Simulation summary

[r²SCAN+rVV10] anatase TiO2 with 1 Zn for Ti and 1 O vacancy in 16 formula units, lowest arrangement found, stress-free, space group Pm (remark: not checked against measurements): shortest lattice constant = 3.751 Å, middle lattice constant = 3.801 Å, longest lattice constant = 9.710 Å, volume per formula unit = 34.61 Å³, largest displacement from an ideal site = 0.75 Å
[BEEF-vdW on rescaled rev-vdW-DF2 geometries] As substituting for one Al atom at a depth of 5.5 Å in Al-terminated γ-TiAl(110), reference cell for Miller indices: 4 atoms (remark: the same calculation in rev-vdW-DF2 missed its lab check on pure metals): substitution energy (As taken from gaseous AsH3 minus 3/2 H2, Al returned to solid Al) = -0.85 eV
[r²SCAN] antipolar orthorhombic (Pbca) HfO2 with Si on 6.25% of the cation sites, clamped to the polar phase's (111) plane at +3% biaxial strain, in its own lowest orientation, one quasi-random Hf30Si2O64 cell (remark: not checked against measurements): calculated band gap (counting any defect levels) = 4.38 eV
[r²SCAN] substitutional F on the O site in amorphous Ga-Zn-O (Ga:Zn = 5:1), on a fourfold-coordinated O site with Ga (1.90, 1.92 Å) and Zn (2.01, 2.12 Å) neighbors in the defect-free host (remark: a learned potential made the glass; not checked against measurements; one site in one model): transition level below conduction band (+1/-1) = -0.38 eV
[r²SCAN+rVV10//rev-vdW-DF2] Hf2P (space group Pnnm) (remark: not checked against measurements): harmonic enthalpy of formation at 298 K (from solid Hf and black phosphorus) = -1.120 eV/atom
[r²SCAN+rVV10] m-Hf₀.₅Zr₀.₅O₂ (space group P21/c) with substitutional Y at 12.5% and Ce at 6.25% of cation sites plus charge-compensating vacancies at 3.12% of O sites, no applied stress, one SQS realization with cell contents Hf₁₃Zr₁₃Y₄Ce₂O₆₂ (remark: the monoclinic phase is strongly distorted): density = 7.459 g/cm³, effective polar phonon frequency = 322 cm-1
[rev-vdW-DF2] OH-terminated α-cristobalite SiO₂(101) with 4.9 single Si-OH groups per nm², band of the bend of OH bonded to Hf and Si (one mode per cell) at the reacting site before the step O-HfCl3* + N2H4 → O-HfCl2(NHNH2)* + HCl (earlier: HfCl4 binds at O-H and loses Cl as HCl), simulation cell of 1.6 nm² (remark: such values missed their lab check in r2SCAN+rVV10): harmonic wavenumber = 1124 cm-1
[ωB97M-V/C-PCM//B3LYP-D4 with no outer waters and a literature proton hydration energy] [Ru(NH₂OH)(H₂O)₅]³⁺(aq) ⇌ [Ru(NH₂OH)(OH)(H₂O)₄]²⁺(aq) + H⁺(aq), ligand, in any protonation state: hydroxylamine (remark: the same calculation in ωB97M-V/SMD missed its lab check): pKa at 25 °C = -13.0
[rev-vdW-DF2] clean Ni(111), ordered monolayer of the thiol C4H10S (R-SH → RS* + ½ H2, R = butyl), 1-molecule cell, 4.81 molecules/nm² (remark: not checked against measurements): reaction energy per molecule (from the uncoated surface and the gas, negative if favourable) = -1.94 eV, reaction energy per area (from the uncoated surface and the gas, negative if favourable) = -9.3 eV/nm², work function of the uncoated surface = 5.37 eV
[rev-vdW-DF2] the sublimation In2(OtBu)6(s) → In2(OtBu)6(g), molecular crystal, space group P-1, 1 formula unit per primitive cell, an ordered model of a disordered crystal (remark: this method missed its lab check on differences between like compounds): change in zero-point energy on sublimation = -3.0 kJ/mol
[LDA on r²SCAN geometries] cubic InP (space group F-43m, No. 216), slip by 1/2[1-10] on (111), shuffle plane, n-type with a carrier density of 2×10²⁰ cm⁻³ (remark: not checked against measurements): unstable stacking fault energy (relaxed only along the normal) = 893 mJ/m²
[rev-vdW-DF2] H atom transfer from adsorbed SiH₂F to the Si-terminated (112) surface of tetragonal MoSi₂, leaving SiHF* (remark: not checked against measurements): reaction energy (each species adsorbed separately) = -0.32 eV
[r²SCAN] Cu substituting for Co at the coincidence interface of Si-terminated CoSi2(111) with β-Si3N4(0001), substitution at the most compressed Co site, coverage one solute per 0.49 nm², 4 and 1 surface cells matched, relative rotation 0°, Si₃N₄ strained -1.2% and -1.2% (remark: not checked against measurements; an idealized interface, with no sites tried inside the Si3N4): segregation energy from a substitutional site in bulk CoSi2 (negative if bound) = 0.23 eV
[r²SCAN] SiC (space group P63mc), cleavage on the (01-12) plane, 4H polytype, a cut that shares one atomic plane's atoms between the two sides, with C outermost on both sides (remark: this cut was chosen for its relaxed work, and a flat one may break fewer bonds; on a k-mesh that may miss the band edges): calculated band gap (at a rigid opening of 0.15 Å) = 2.51 eV, calculated band gap (at a rigid opening of 0.3 Å) = 2.18 eV, calculated band gap (at a rigid opening of 0.45 Å) = 1.60 eV, calculated band gap (at a rigid opening of 0.6 Å) = 1.00 eV, calculated band gap (at a rigid opening of 0.68 Å) = 0.69 eV, calculated band gap (at a rigid opening of 0.8 Å) = 0.23 eV
[r²SCAN] cubic PtAl (space group P2₁3, No. 198), free-standing 1.2 nm diameter [110] nanowire, 54 atoms per unit cell, composition Al₂₇Pt₂₇, T = 300 K, transport along the wire axis (remark: not checked against measurements): ballistic conductance (Fermi level shifted by -0.2 eV) = 2.53 G₀, ballistic conductance (Fermi level shifted by -0.1 eV) = 3.24 G₀, ballistic conductance (Fermi level shifted by +0.1 eV) = 3.24 G₀, ballistic conductance (Fermi level shifted by +0.2 eV) = 3.44 G₀
[optB88-vdW//rev-vdW-DF2] scission of surface-bound CH₂CH into surface-bound CH₂ and CH on Ir(211) (remark: not checked against measurements): reaction energy (each species adsorbed separately) = -0.16 eV